{"formula": "Zr3Al", "sg": "Pm-3m", "case": "Al lattice sites left vacant at random, 5.8 defects per 100 lattice sites, i.e. 23% of the Al sublattice", "xc": "DFT-PBEsol", "typical nearest-neighbour Al–Al separation [Å]": 4.31, "typical distance d(Al–Zr) to the closest Zr atom [Å]": 3.02, "typical nearest-neighbour Zr–Zr separation [Å]": 3.03}